La2Pt3InGe4 in P-4m2 by DFT (r2SCAN) -> volume 20 Å³ per atom